DFT results

Task: estimate the RPBE on rescaled PBEsol geometries result for a substrate-free layer, 2.97 nm thick, parallel to the (0001) plane of hexagonal Co (P63/mmc) (15 atomic layers, 300 K, current along [11-20]) (remark: not checked against measurements).
Answer: ballistic conductance per width 42.3 G₀/nm, ballistic conductance per cross-sectional area 1.08 ×10¹⁵ S/m², ratio to the bulk's ballistic conductance per area 1.01, ratio to the bulk's conductivity (at the same constant relaxation time) 1.02 and share of the ballistic conductance in the majority spin channel 46 %

Task: estimate the DFT-r2SCAN result for a substrate-free layer, 4 nm thick, parallel to the (110) plane of cubic Rh-Al compound RhAl (Pm-3m) (19 atomic layers, 300 K, current along [001]) (remark: not checked against measurements).
Answer: ballistic conductance per width 24.5 G₀/nm, ballistic conductance per cross-sectional area 0.474 ×10¹⁵ S/m², ratio to the bulk's ballistic conductance per area 1.01 and ratio to the bulk's conductivity (at the same constant relaxation time) 0.875

Task: estimate the DFT-r2SCAN result for a substrate-free layer, 2.18 nm thick, parallel to the (111) plane of cubic nickel silicide NiSi2 (Fm-3m) (21 atomic layers, both faces Si-terminated and cut 0.78 Å above the next Ni layer, 300 K, current along [10-1]) (remark: not checked against measurements).
Answer: ballistic conductance per width (Fermi level shifted by -0.2 eV) 11.9 G₀/nm, ballistic conductance per width (Fermi level shifted by -0.1 eV) 12.2 G₀/nm, ballistic conductance per width (Fermi level shifted by +0.1 eV) 14.8 G₀/nm and ballistic conductance per width (Fermi level shifted by +0.2 eV) 15.4 G₀/nm

Task: estimate the RPBE on rescaled r2SCAN geometries result for a free-standing 0.69 nm thick (111) film of Al (Fm-3m) (3 atomic layers, with 7.3 F atoms/nm² adsorbed in an ordered layer on the top face, 300 K, current along [1-21]) (remark: not checked against measurements; partly reconstructed from the ideal cut).
Answer: ballistic conductance per width (Fermi level shifted by -0.2 eV) 12.5 G₀/nm, ballistic conductance per width (Fermi level shifted by -0.1 eV) 13.0 G₀/nm, ballistic conductance per width (Fermi level shifted by +0.1 eV) 14.0 G₀/nm and ballistic conductance per width (Fermi level shifted by +0.2 eV) 14.2 G₀/nm